First-principles data

| Crystal | Space group | Case | Method | Remark | Result |
|---|---|---|---|---|---|
| BiAsSeTe2 | R3m | ultrathin sheet, 2L | r²SCAN+D4 | doubtful | electron affinity 4.59 eV |
| GaAlIn2O6 | Pm | - | MACE-MPA-0 (machine-learned potential) | - | formation energy -2.00 eV per atom |